Formula, Symmetry, System, Theory, Remark, Result
cubic yttrium(III) oxide, -, "aluminum–germanium complex (Al_Y–Ge_Y), charge 0, spin 1/2, on the Y site with 6 O at a mean 2.28 Å and the Y site with 6 O at a mean 2.28 Å, about C1 symmetry", DFT-HSE06, this charge is never the stable one, net spin on all the Al atoms 0.00 electrons; net spin on all the Ge atoms 0.50 electrons; net spin on all the O atoms 0.47 electrons; net spin on all the Y atoms 0.03 electrons
Be-doped wurtzite Zn0.67Mg0.33O with Be on 4.17% of cation sites, -, "stress-free, one quasi-random Zn30Mg16Be2O48 cell, single domain", DFT-PBEsol, not checked against measurements, elastic constant C11 201 GPa; elastic constant C12 115 GPa; elastic constant C13 103 GPa; elastic constant C33 194 GPa; elastic constant C44 42 GPa
the gas-phase protolysis GeH3F + HF → GeH2F2 + H2, -, -, ωB97X-D3(BJ), -, Ge-H distance (reacting bond in the first reactant) 1.53 Å; Ge-H Mayer bond order (reacting bond in the first reactant) 0.95; Hirshfeld charge on the Ge in the first reactant 0.41 e; H-F distance (reacting bond in the second reactant) 0.93 Å; H-F Mayer bond order (reacting bond in the second reactant) 0.97
H interstitial in amorphous InGaZnO4 (cooling rate 270 K/ps), -, "Fermi level at the conduction band minimum, against ½H2", DFT-HSE06, "a learned potential made the glass; the activation energy is too high, to judge by measurements", standard deviation over samples of the lowest formation energy plus long-range migration barrier (charge +1) 0.17 eV
Al(C2H5)2F on Al-terminated D0₂₃-ZrAl3(110), -, -, detailed balance with unit sticking on optB88-vdW//rev-vdW-DF2, "the same calculation in rev-vdW-DF2 missed its lab check on binding energies; some starts fell apart, so it may be short-lived", log10 of the desorption rate constant in s⁻¹ (200 °C) 1.0; log10 of the desorption rate constant in s⁻¹ (300 °C) 4.0; log10 of the desorption rate constant in s⁻¹ (400 °C) 6.1
a-InGaO (In:Ga = 1:2), -, "O atom (bonded to 1 In and 2 Ga; 2.72 Å from the defect) at an O vacancy holding two H (charge +2; as one H on metal and a hydroxyl; the missing O was bonded to 3 Ga; nearest metals Ga at 1.8 Å, Ga at 2.3 Å, Ga at 2.7 Å, Ga at 3.0 Å and Ga at 3.0 Å)", DFT-r2SCAN, "not checked against measurements; a learned potential made the glass; without the cell's charged background, about 0.2 eV higher per unit of positive charge; with the core hole its sign may differ", initial-state O 1s binding-energy shift (relative to its element's mean in the defect-free film) 0.14 eV; initial-state O 1s binding-energy shift (relative to the same atom without the defect) 0.06 eV
a-InZnO (In:Zn = 5:1), -, "O atom (neighbours In at 2.11 Å (which has 5 O), In at 2.16 Å (5 O), In at 2.18 Å (6 O), In at 2.49 Å (6 O); 3.35 Å from the defect) at an O vacancy with one H 2.8 Å away (charge -1; as H on metal; the missing O was bonded to 2 In and 1 Zn; the metals nearest to the vacant site are In at 1.8 Å, Zn at 1.9 Å, In at 2.5 Å, Zn at 2.7 Å and In at 3.6 Å)", LAK ΔSCF on r2SCAN geometries, "not checked against measurements; a learned potential made the glass; it may ionize in a larger cell; metals trap two of the electrons, and in HSE06 such forms are almost never as stable as charge +1; without the cell's charged background, about 0.2 eV higher per unit of positive charge", core-level O 1s binding-energy shift (relative to its element's mean in the defect-free film) -0.20 eV
gas-phase oxidative addition Rh(hfac)(CO)2 + N2H4 → Rh(hfac)(NH2)2(CO)2, -, hfac: hexafluoroacetylacetonate, ωB97M-V//ωB97X-D3(BJ), spin-contaminated, Eckart tunneling factor at the highest transition state (100 °C) 1.2; Eckart tunneling factor at the highest transition state (200 °C) 1.1; Eckart tunneling factor at the highest transition state (300 °C) 1.1; Eckart tunneling factor at the highest transition state (400 °C) 1.1
CoSi, P213, "Cl migration by the interstitial mechanism, under 1 bar of Cl2, as if the solution stayed dilute and no compound formed", r2SCAN+rVV10 + harmonic transition-state theory on rescaled r2SCAN geometries and vibrations, "not checked against measurements; the small cell strains the interstitial, raising its energy; the small cell strains the saddle, raising its energy; one saddle of the network is mostly a move of host atoms, with an assumed prefactor; an unconverged hop may be higher; a lower path may have been missed", log10 of the permeability in atoms/(m s) (100 °C) -112.0; log10 of the permeability in atoms/(m s) (400 °C) -54.7; log10 of the permeability in atoms/(m s) (800 °C) -28.1
Mo (molybdenum), "Im-3m, cubic", "ordered substitutional alloy with Zn occupying 1/16 of the Mo sites, neutral Mo15Zn cell of symmetry Pm-3m, in tension along [100], other stresses relaxed", DFT-PBEsol, -, true tensile stress (at 13.8% tensile strain) 23.9 GPa; true tensile stress (at 15% tensile strain) 23.0 GPa
amorphous MgAl2O4 network, -, "one Ne atom, at one cell's bottleneck, in a ring of 4 Al, 1 Mg and 5 O atoms, centred 1.38 Å from the nearest atom of the undisturbed glass, closest contact Ne to O 2.18 Å", transition-state theory on r2SCAN+rVV10, not checked against measurements; a learned potential made the glass; bonds of the glass change; uncertain by an order of magnitude or more; a real film may be far more permeable, "log10 of the permeability in mol/(m s Pa) (that cell's, dilute gas, 25 °C) -59.1; log10 of the permeability in mol/(m s Pa) (that cell's, dilute gas, 200 °C) -42.5; log10 of the permeability in mol/(m s Pa) (that cell's, dilute gas, 400 °C) -34.1"
wurtzite AlN, P63mc, "Hf on Al's site next to interstitial H, charge +1, spin 1/2, about Cs symmetry, nucleus: N with 4 Al at 1.90 to 1.92 Å and 1 H at 2.05 Å, 2.05 Å from the atom with the most spin, mean of 2 alike", DD-PBE0 on HSE06 geometries, this charge is never the stable one, isotropic ¹⁴N hyperfine coupling a 13.2 MHz; axial ¹⁴N hyperfine coupling b (A∥ = a + 2b) 4.52 MHz; quadrupole coupling eQVzz/h of ¹⁴N 0.38 MHz; net spin on the atom (in its Voronoi cell) 0.082 electrons
a C dangling bond (backed by three Si) near the interface of SiO2 on the polar faces of 4H-SiC, -, "0.8 Å into the 4H-SiC from interface 2, the C face, (000-1), of 4H-SiC against SiO2, total charge 0, reaction: C-H + H2O → C-OH + H2", DFT-HSE06, one path at one site in one model; a lower spin state wasn't relaxed; not checked against measurements, energy of the transition state relative to the neutral passivated site alone and H2O in the gas 6.30 eV
zinc replacing one molybdenum atom 4.6 Å below the tetragonal MoSi2(110) surface terminated by molybdenum and silicon, -, -, RPBE on rescaled rev-vdW-DF2 geometries, the same calculation in rev-vdW-DF2 missed its lab check on pure metals, "substitution energy (Zn taken from solid Zn, Mo returned to solid Mo) 3.67 eV"
"Ge(100)-(2×1), with one OH and one H on each dimer, and every OH on the same side of the row", -, "loss peak (mostly the O-H stretch of OH bonded to Ge) in the infrared difference spectrum (after less before, reacting groups only, field normal to the surface, 20 cm-1 line width) of the step O-H* + HfCl4 → O-HfCl3* + HCl, 1.3 nm² cell", r2SCAN+rVV10, not checked against measurements; the product may have lower forms, "infrared intensity lost (per cell, as that of one line of the same height) 51 km/mol"
a-HfO2 (6.7 OH/nm²), -, "N atom (bonded to 2 C and Ta; one of 4 alike) of intact adsorbed Ta(NMe2)5, coverage 0.84 per nm²", PBEsol ΔSCF on r2SCAN+rVV10 geometries, "not checked against measurements; one small patch, and a learned potential made the glass; a bond of the surface opens", "core-level N 1s binding-energy shift (relative to N bonded to 2 C and Ta in gaseous Ta(NMe2)5, a mean over 5 such atoms) -0.55 eV"
gas-phase TS for protolytic formation of Ta(CH3O)4Cl from Ta(CH3O)5 and HCl with release of CH3OH, -, singlet path, ωB97X-D3(BJ), -, magnitude of the imaginary frequency 86 cm-1; total Hirshfeld charge on the first reactant's atoms 0.29 e
amorphous phase of In-Ga-Zn-O with 1:3:2 cation stoichiometry, -, "O atom (bonded to 1 Ga and 3 Zn; 2.87 Å from the defect) at interstitial H (charge -1; as a hydroxyl; nearest metals Ga at 2.4 Å, Zn at 2.5 Å, In at 2.6 Å, Zn at 2.8 Å and Zn at 2.8 Å)", LAK on r2SCAN geometries, "such values missed their lab check; a learned potential made the glass; metals trap two of the electrons, and in HSE06 such forms are almost never as stable as charge +1", quadrupole coupling C_Q of ¹⁷O 2.19 MHz
Si3H8* → SiH3SiHSiH3* + H* on the Ni-terminated (100) surface of δ-Ni2Si (b < a < c setting) with 5.7 CO/nm² preadsorbed, -, 1.05 nm² cell, RPBE//rev-vdW-DF2, "the layer rearranges into a higher form than its reference, and a lower one may exist; it may split as it lands", activation barrier from the adsorbed reactant 0.66 eV
HfZrO4, Pc, "La on Zr's site next to Sr on Hf's site, polar orthorhombic phase, Hf and Zr in alternate (001) planes, charge 0, spin 1/2, about C1 symmetry, nucleus: Sr with 8 O at 2.31 to 3.11 Å, part of the defect, 5.73 Å from the atom with the most spin", PBEsol on HSE06 geometries, the defect's images may have set the spin's place, quadrupole coupling eQVzz/h of ⁸⁷Sr -46.7 MHz; net spin on the atom (in its Voronoi cell) 0.000 electrons
alpha-quartz SiO2, P3221, "Ge on Si's site next to Sn on Si's site, charge -1, spin 1/2, about C1 symmetry, nucleus: O with 1 Si at 1.58 Å and 1 Sn at 1.98 Å, 1.98 Å from the atom with the most spin", r2SCAN on HSE06 geometries, "a lower, rearranged state exists; in a test radical the isotropic part was over 25% off the all-electron value", isotropic ¹⁷O hyperfine coupling a -40.5 MHz; axial ¹⁷O hyperfine coupling b (A∥ = a + 2b) -2.99 MHz
amorphous phase of In-Ga-Zn-O with 1:1:4 cation stoichiometry, -, "O atom (bonded to 2 In and 2 Zn; 3.26 Å from the defect) at an O vacancy holding one H (charge -1; as H on metal; the missing O was bonded to 1 In and 3 Zn; nearest metals Zn at 1.7 Å, Zn at 1.9 Å, Zn at 2.0 Å, In at 2.4 Å and Zn at 3.6 Å)", LAK on r2SCAN geometries, "such values missed their lab check; a learned potential made the glass; it may ionize in a larger cell; metals trap two of the electrons, and in HSE06 such forms are almost never as stable as charge +1; includes a lasting rearrangement of the glass", quadrupole coupling C_Q of ¹⁷O -1.73 MHz
amorphous phase of In-Ga-Zn-O with 1:2:1 cation stoichiometry, -, "O atom (bonded to 3 Ga; 3.92 Å from the defect) at an O vacancy holding one H (charge -1; as H on metal; the missing O was bonded to 1 In and 2 Ga; nearest metals Ga at 1.9 Å, Ga at 1.9 Å, Zn at 3.0 Å, Ga at 3.1 Å and Ga at 3.2 Å)", HSE06 on r2SCAN geometries, "such values missed their lab check; a learned potential made the glass; it may ionize in a larger cell; metals trap two of the electrons, and in HSE06 such forms are almost never as stable as charge +1; includes a lasting rearrangement of the glass", quadrupole coupling C_Q of ¹⁷O 5.12 MHz
an α-In2Se3-type monolayer of AlGaSSe2 (Se-Al-S-Ga-Se from the bottom), -, "the polar form is the one with its fourfold metal below, in a form with sixfold metals and the middle anion off-centre, on its own relaxed lattice", DFT (LDA), not checked against measurements, energy relative to the polar form -49.90 meV per 5-atom cell
CdF2(111) surface, -, "ligand transfer F* + TiCl4 → Cl* + TiFCl3, which hands Cl to a top Cd atom (originally bonded to 7 F), 1.50 nm² cell", rev-vdW-DF2//r2SCAN+rVV10, r2SCAN+rVV10 missed its lab check on barriers; a higher saddle may lie on the way; a more strongly bound state lies off this path, "overall barrier (largest rise from any state to a later one, desorption included) 0.83 eV"
cell of 16 MgO formula units in the NaCl structure with 4 Be substituting for Mg, -, "one quasi-random cell, (111) film clamped to the lattice of VN, space group P1, pseudocubic axes a ≤ b ≤ c", r2SCAN+rVV10, not checked against measurements; for one orientation of the dopants; the film keeps a shear from its dopants' order, lattice constant a 4.093 Å; lattice constant b 4.118 Å; lattice constant c 4.193 Å
perovskite BaZrO3 with 1 Mg for Zr and 1 O vacancy in 8 formula units, -, "lowest arrangement found, stress-free, space group P4mm, pseudocubic axes a ≤ b ≤ c, single domain at 0 K and fixed strain", r2SCAN+rVV10 with PBEsol's Born charges and ε∞, this method missed its lab check; functionals disagree on whether it's polar; its symmetry isn't settled, mean static permittivity 39.5; static permittivity along a 37.8; static permittivity along b 37.8; static permittivity along c 42.9
gaseous CoCp(NH3), -, name: ammine(cyclopentadienyl)cobalt, G0W0@ωB97X-D3(BJ)//ωB97X-D3(BJ), not checked against measurements, "binding energy of occupied level 13 (counted from the highest, with levels of like energy grouped) 13.9 eV; binding energy of occupied level 14 (counted from the highest, with levels of like energy grouped) 16.5 eV; binding energy of occupied level 15 (counted from the highest, with levels of like energy grouped) 16.9 eV; binding energy of occupied level 16 (counted from the highest, with levels of like energy grouped) 18.3 eV; binding energy of occupied level 17 (counted from the highest, with levels of like energy grouped) 21.4 eV; binding energy of occupied level 18 (counted from the highest, with levels of like energy grouped) 25.8 eV"
hydroxylated monoclinic ZrO2 (-111) facet with 4.5 μ-OH groups per nm², -, "surface Zr atom (bonded to 6 O, and to S of the adsorbate; 1.6 Å below the adsorbate-free surface's top heavy atom) beside intact adsorbed MeSH, coverage 0.75 per nm²", HSE06 ΔSCF on r2SCAN+rVV10 geometries, "its lab check passed, but had no case like this; its calibration, in a metal, may not carry over; at best metastable, as a reacted form is lower; less sure for a transition metal in a compound", "core-level Zr 3d5/2 binding energy (from the vacuum level of the adsorbate-free surface, calibrated to one measured line) 185.83 eV"
CCH2CH2CCCHCHC adsorbed on N-precovered Ir(111) with 3.9 N atoms per nm², -, 1.03 nm² cell, optB88-vdW//rev-vdW-DF2, the same calculation in rev-vdW-DF2 missed its lab check on clean surfaces, formation energy (against CH4(g) and H2(g)) 8.17 eV; change in adsorption energy from the clean surface (positive if weaker) 1.25 eV
reaction Rh(acac)3* → Rh(acac)2* + acac* on Al/Rh-terminated RhAl(110), -, acac: acetylacetonate, optB88-vdW//rev-vdW-DF2, "the same calculation in rev-vdW-DF2 missed its lab check; the barrier may be far too high, as the path may not begin at the reactant's lowest pose; DFT didn't follow the whole path", activation barrier from the adsorbed reactant 0.96 eV
first transition state in the aqueous cleavage of the Si-O bond of Si(CH2CH2CF3)(OH)2-OSiH3 (a cluster model of a low-k film or a silane's monolayer) by water, -, "3 further explicit waters, in pure water, associative path; at this point: Si-O forms and 2 H transfers", B3LYP-D4/C-PCM, -, Si-O distance (bond to the leaving group) 1.760 Å; magnitude of the imaginary frequency 716 cm-1; Si-O distance (forming bond) 1.838 Å; angle between the forming bond and the bond to the leaving group 173 degrees